cubic Y₂MnS₄ in Fd3̄m, ε_[001] = +3%, uniaxial | HSEsol | net magnetic moment 0.7 μB per atom
CrCu$_2$Br$_6$ in R3, on the lattice of Cu2CrCl6 | rev-vdW-DF2+SOC | net magnetic moment 0.2 μB per atom
LiGdS$_2$ in R$\bar{3}$m | MS1 | net magnetic moment 1.8 μB per atom
SrBaHfVO6 in F-43m, spins ferromagnetic | DFT (PBEsol) | net magnetic moment 0.1 μB per atom
Mg$_6$FeGe$_2$ in P$\bar{6}$2m | BEEF-vdW | net magnetic moment 0.2 μB per atom
Ir$_2$UGe$_2$ in I4/mmm, +3% biaxial strain in the (001) plane, other dimensions held | HSEsol (remark: not the ground state) | net magnetic moment 0.4 μB per atom
L10 FeNi | vdW-DF2 | net magnetic moment 1.7 μB per atom [measured: Fe0.5Ni0.5 (alloy, Fm-3m): saturation moment per atom = 1.56 μB (single crystal, 300 K, disordered, volume magnetization)]
Eu$_2$CN$_2$Cl$_2$ in C2/m | DD-r2SCANH | net magnetic moment 2.0 μB per atom
Co4N in Pm-3m, +2.25% biaxial strain in the (001) plane | PBEsol+SOC | net magnetic moment 1.3 μB per atom
MnAsS$_4$ in C2/m, spins parallel | HSE06 hybrid DFT | net magnetic moment 0.4 μB per atom
Fe6BN2 in P-31m, at 15 GPa | r2SCAN meta-GGA | net magnetic moment 1.7 μB per atom
CoFe$_4$Ta$_5$ in P4/mmm | WC | net magnetic moment 0.5 μB per atom
AlFe$_4$ in I4/m | r2SCAN-L | net magnetic moment 1.8 μB per atom
PtCo$_6$Ge$_4$ in P3m1 | HSE06 hybrid DFT (remark: doubtful: this method may have relaxed the cell to another structure than the given one) | net magnetic moment 0.8 μB per atom
ZnCoIrTa in F$\bar{4}$3m | DFT (PBEsol) | net magnetic moment 0.2 μB per atom
wurtzite MnS, spins 90° spiral | rev-vdW-DF2 | net magnetic moment 0.0 μB per atom
V2IrNi2Si4 in P3m1, -1% uniaxial strain along [0001] | rMS-RPBEl | net magnetic moment 0.2 μB per atom
Pd$_4$Fe in I4/m, spins 120° spiral | DFT (PBEsol) | net magnetic moment 0.0 μB per atom
Ni$_3$PtCo$_4$ in C2/m, -2.25% biaxial strain in the (100) plane | DFT (PBEsol) | net magnetic moment 1.1 μB per atom
Ir$_3$Cr in Pm$\bar{3}$m | BEEF-vdW | net magnetic moment 0.3 μB per atom
Mn5FeCo4 in P4/mmm | r2SCAN meta-GGA (remark: doubtful) | net magnetic moment 1.9 μB per atom
MoZrTi$_2$Se$_8$ in C2/m, +1.5% biaxial strain in the (100) plane | rVV10 | net magnetic moment 0.2 μB per atom
FeCl2F6 in R-3, on the lattice of OsCl2F6 | r2SCAN+D3(BJ) | net magnetic moment 0.2 μB per atom
VW$_2$S$_4$Te$_2$ in P3m1 | HSE06+D3(BJ) | net magnetic moment 0.1 μB per atom
Mn$_3$Si in Pm$\bar{3}$n, at 4 GPa | HISS | net magnetic moment 3.0 μB per atom
Mn$_2$CaO$_5$ in Pmmn, +3% uniaxial strain along [001] | MS2 | net magnetic moment 0.0 μB per atom
Cd$_2$Fe$_3$Ti in P4/mmm | DFT (PBEsol) | net magnetic moment 0.9 μB per atom
GaFeMn$_6$O$_2$ in Fm$\bar{3}$m | HSE06 hybrid DFT | net magnetic moment 2.3 μB per atom
Ti2VSSe5 in P3m1 | DFT-LDA | net magnetic moment 0.1 μB per atom
VRhCoNi in Pmmm | r2SCAN meta-GGA (remark: doubtful) | net magnetic moment 0.2 μB per atom
MnYGe$_2$ in Cmcm | rMS-RPBEl (remark: not the ground state) | net magnetic moment 0.6 μB per atom
PdPtFe$_6$ in C2/m, C2/m order | r2SCAN meta-GGA (remark: doubtful: it relaxed to a cell whose proportions differ from the given one's by over 8%) | net magnetic moment 2.3 μB per atom